Computed values

When [La(C10H12N2O8)(H2O)3]⁻(aq) (roughly capped square antiprismatic, singlet, ligand bound by 2 amine N and 4 carboxyl O; ligand, in any protonation state: ethylenediaminetetraacetate) is calculated with B3LYP-D4/C-PCM with 12 explicit outer waters, the mean length of the La–O bonds to the ligand's carboxyl donors is 2.548 Å, the mean length of the La–N bonds to the ligand's amine donors is 2.851 Å, the La–water bond distance (avg.) is 2.706 Å, the number of hydrogen bonds donated to outer-sphere water molecules is 6 and the total number of HBs accepted from the outer solvating waters is 11.